* bare amorphous InGaZnO4, surface Ga atom (bonded to 3 O, and to C of the adsorbate; 1.2 Å below the adsorbate-free surface's top heavy atom) beside intact adsorbed CF2, coverage 0.86 per nm²: r2SCAN ΔSCF on r2SCAN+rVV10 geometries (remark: its lab check passed, but had no case like this; one small patch, and a learned potential made the glass; at best metastable, as a reacted form is lower; a bond of the surface opens) EB(Ga 2p3/2) − EB(substrate Ga 2p3/2) 0.31 eV, Ga 2p3/2 core-level shift excluding final-state screening, relative to the same line of the substrate 0.19 eV, Ga 2p3/2 XPS shift due to final-state effects, measured from the substrate's own peak 0.12 eV